DFT results

When ordered GaP₀.₄As₀.₆ (No. 44) is calculated with AM05, the mean electron mass is 0.06 electron masses.